Computed values

Within PBEsol, rhombohedral ordered CdS0.75Se0.125Te0.125 in R3m, rhombohedral is found to have a volume of 26 Å³ per atom.